DFT results

a (110) superlattice of perovskite SrTiO3 and BaZrO3, 1 and 1 cation planes in turn, stress-free, space group Fmm2, pseudocubic axes a ≤ b | DFT-LDA (remark: the same calculation in r2SCAN+rVV10 missed its lab check; the cell is polar, so this may be a frozen ferroelectric's response; omits the quantum motion that keeps real SrTiO3 non-polar) | soft-mode frequency along a 147 cm-1 | soft-mode frequency along b 147 cm-1 | soft-mode frequency along c 131 cm-1 | soft-mode share of the ionic permittivity along a 0.12 | soft-mode share of the ionic permittivity along b 0.12 | soft-mode share of the ionic permittivity along c 0.44
isolated Cu adatom on Ta(110) with 25% Ge in the top layer | transition-state theory on RPBE with r2SCAN+rVV10's prefactor (remark: not checked against measurements; the clean slab's structure differs between functionals; the added element's arrangement is assumed) | rate per path of hopping in the easiest direction (25 °C) 1.1e+07 s⁻¹ | rate per path of hopping in the easiest direction (100 °C) 1.4e+08 s⁻¹ | rate per path of hopping in the easiest direction (250 °C) 2.6e+09 s⁻¹ | rate per path of hopping in the easiest direction (400 °C) 1.3e+10 s⁻¹
bare Rh(111), etch step CHF3(g) → CHF2 (on 1 Rh) + F (on 1 Rh) (CHF3 breaking its C-F bond), 0.99 nm² cell | rev-vdW-DF2//r2SCAN+rVV10 (remark: not checked against measurements; a lower path may exist; its electronic state is in doubt; r2SCAN+rVV10's magnetism here may be an artefact) | activation barrier (from the adsorbed state) 1.87 eV | transition-state energy (relative to the separated reactants) 1.71 eV | reverse barrier 1.82 eV | overall barrier (largest rise from any state to a later one) 1.87 eV
gas-phase dissociative ionization e⁻ + Si2H5(NiPr2) → SiH3SiHN(CH(CH3)2)2 + H⁺ + 2 e⁻, parent molecule: (diisopropylamino)disilane | r2SCAN-D4//ωB97X-D3(BJ) (remark: not checked against measurements) | thermochemical threshold energy at 0 K 17.02 eV
PtAl$_2$ [#225], off-center O on the Pt site | RPBE + defect scattering theory (remark: not checked against measurements) | residual resistivity in the dilute limit 13.7 μΩ cm per at.%
V_O–2F complex near the interface of a-HfO$_2$ on a-SiO$_2$, 0.3 Å into the amorphous HfO2 from interface 1 | HSE06 hybrid DFT (remark: one site in one model) | net spin moment (charge state 0) 0.00 μB
Al [Fm-3m], Mg on Al's site at the intrinsic stacking fault on (111) | r2SCAN (VASP) (remark: this method missed its lab check) | change in the fault energy per 1% of sites (estimated for a dilute random solution) -1.7 mJ/m²
methylated amorphous SiO2 (a model of SiOCH), with 2.8 Si-CH3 and 1.4 OH per nm², dicarbonyl(cyclopentadienyl)(ethyl)ruthenium adsorbed on a full inhibitor layer of bis(dimethylamino)dimethylsilane (bound by SiMe2(NMe2)2 + H* → SiC4H12N* + C2H7N; 0.7 per nm²), 1.45 nm² cell | rev-vdW-DF2//r2SCAN+rVV10 (remark: not checked against measurements; one patch of a glass that a learned potential made; the slab may have a lower form) | molecular adsorption energy (negative if bound) -0.59 eV
W(CO)$_6$ on clean β-Ga$_2$O$_3$(010), coverage 0.73 per nm², intact | rev-vdW-DF2//r2SCAN+rVV10 (remark: not checked against measurements; the surface is metastable, as it has a lower form) | adsorption energy (negative if bound) -1.16 eV
layer of adsorbed C5H5 on the N/Ti-terminated TiN(100) slab, 1.07 nm² cell | RPBE//rev-vdW-DF2 (remark: not checked against measurements; a forced packing, past saturation) | mean formation energy per adsorbate (4.7 per nm², against CH4(g) and H2(g)) 7.55 eV | mean formation energy per adsorbate (5.6 per nm², against CH4(g) and H2(g)) 8.03 eV
TaF$_5$ on an unpassivated Ge(100) wafer surface, p(2×2) with buckled dimers, coverage 0.78 per nm², intact | HSE06-D3//r2SCAN+rVV10 (remark: the same calculation in r2SCAN+rVV10 missed its lab check; counts from the monomer, though the vapour can be largely dimers) | adsorption energy (negative if bound) -1.11 eV
monoclinic (P21/c) ZrO2 with Ga on 3.12% of the cation sites, Sc on 3.12% of the cation sites and compensating vacancies on 1.56% of the O sites, stress-free, one quasi-random Zr30GaScO63 cell | r2SCAN+rVV10 | mean static permittivity (at fixed strain) 19.7 | lowest principal static permittivity (at fixed strain) 16.6 | middle principal static permittivity (at fixed strain) 20.7 | highest principal static permittivity (at fixed strain) 21.8
hydrogen-passivated Si(100)-2×1 surface with a single H on every dimer atom, C atom (in C5H9O2; bonded to H and 2 C) of reacted acetylacetone (enol) (turned into C5H9O2 (with H from the slab, on Si)), coverage 0.85 per nm² | r2SCAN ΔSCF on r2SCAN+rVV10 geometries (remark: other products may be lower) | core-level C 1s binding energy (from the vacuum level of the adsorbate-free surface, calibrated to one measured line) 288.33 eV
self-trapped holes (a peroxide at charge +2) in amorphous In-Ga-Zn oxide (In:Ga:Zn = 3:1:1), mean over sites at the top of the valence band, Fermi level at the conduction band minimum, against the perfect film | DD-PBE0 (remark: a learned potential made the glass; not checked against measurements, and a related check on crystals missed) | formation energy (charge +2) 3.41 eV
Si$_{0.5}$Ge$_{0.5}$(100)-(2×1), with one Cl on each dimer atom, etch step (*Si)2(*SiCl)GeCl + HCl(g) → (*Si)2GeCl2 + *SiHCl (HCl breaking the Ge-Si dimer bond), at a site where one Ge atom starts bonded to Cl at 2.16, Si at 2.40, Si at 2.41, Si at 2.46 Å, 1.22 nm² cell | r2SCAN+rVV10 (remark: one random arrangement of the alloy) | zero-point correction to the activation barrier (from the adsorbed state) -0.06 eV | zero-point correction to the transition-state energy (relative to the separated reactants) -0.03 eV | zero-point correction to the adsorption energy before reaction 0.03 eV | zero-point correction to the reaction energy (from the separated reactants to the product) 0.07 eV
POF$_3$ adsorbate on Co(0001) | rev-vdW-DF2 (remark: some starts fell apart, so it may be short-lived) | zero-point energy change on adsorption 0.02 eV | net Bader charge on the adsorbate -0.05 e | work function change on adsorption (one adsorbate per 0.85 nm²) -0.90 eV | highest harmonic wavenumber of the adsorbate 1293 cm-1
IrCl(CO)(a) → IrCl(a) + CO(a) on the iridium (111) surface | harmonic transition-state theory on RPBE//rev-vdW-DF2 | log10 of the forward rate constant in s⁻¹ (200 °C) 11.5 | log10 of the forward rate constant in s⁻¹ (300 °C) 11.8 | log10 of the forward rate constant in s⁻¹ (400 °C) 12.0 | log10 of the backward rate constant in s⁻¹ (300 °C, per site at unit coverages) 6.0
oxidative reaction of H$_2$O$_2$ with the Ge–H bond of Ge(SiH$_3$)$_3$–H (a molecular model of SiGe) in aqueous medium, 3 further explicit waters, etchant at 1 mol/L, one-step oxidation | ωB97M-V/SMD//B3LYP-D4 (remark: this method missed its lab check) | Gibbs energy of the reactant complex relative to the separated reactants (25 °C) 29.6 kJ/mol | Gibbs energy of the product complex relative to the separated reactants (25 °C) -326.6 kJ/mol
SiC [#186], Ni interstitial at the C-core 90° basal Shockley partial dislocation, 4H polytype, Burgers vector 1/3⟨1-100⟩, line along ⟨11-20⟩, glide plane (0001), core structure: glide set, with the double-period reconstruction, one defect per 12.3 Å of line | r2SCAN meta-GGA | distance from Ni to its nearest atom (in the bulk, charge 0) 1.98 Å | Löwdin charge of Ni (in the bulk, charge 0) 0.68 e | relaxation volume (in the bulk, charge 0) 8.6 Å³
a-In–Ga–Zn–O with cation ratio In:Ga:Zn = 2:2:1, H atom (of a hydroxyl; nearest O at 0.976 and 2.23 Å; its O has Ga at 1.96 Å (which has 5 O), In at 2.37 Å (5 O), In at 2.40 Å (6 O)) at interstitial H (charge +1; as a hydroxyl; nearest metals Ga at 2.4 Å, In at 2.6 Å, In at 2.7 Å, In at 3.0 Å and Ga at 3.3 Å) | HSE06 on r2SCAN geometries (remark: such values missed their lab check, which had only other elements; a learned potential made the glass; includes a lasting rearrangement of the glass) | quadrupole coupling C_Q of ²H 0.268 MHz | field-gradient asymmetry η 0.05
amorphous InGaZnO4, In atom (bonded to 6 O at 2.14 to 2.38 Å), defect-free, quenched sample 5 | r2SCAN meta-GGA (remark: such values missed their lab check, which had only other elements; a learned potential made the glass; the sign means little, as η is near 1) | quadrupole coupling C_Q of ¹¹⁵In 151 MHz | field-gradient asymmetry η 0.94
gas-phase fragmentation of InCl(OH$_2$)⁺ to Cl⁺ and neutral In(OH$_2$) | ωB97M-V//ωB97X-D3(BJ) (remark: not checked against measurements) | dissociation energy at 0 K 9.06 eV
a shorted capacitor of tetragonal (P4mm) PbTiO3 (001) between Rh(001) electrodes, 17 cation planes thick, ending in PbO, fcc Rh strained to fit the film, abrupt single-domain model | TASK on r2SCAN+rVV10 geometries (remark: the same calculation in HSE06 missed its lab check) | electron barrier (interface that the polarization points away from) 1.25 eV | electron barrier (interface that the polarization points toward) 0.92 eV | hole barrier (interface that the polarization points away from) 1.31 eV | hole barrier (interface that the polarization points toward) 1.64 eV
cyclo-C(CHCH$_3$)CHCHCHCH adsorbed on Mo(110) | rev-vdW-DF2 (remark: this method missed its lab check) | adsorption energy (negative if bound) -3.71 eV | formation energy (against CH4(g) and H2(g)) 4.57 eV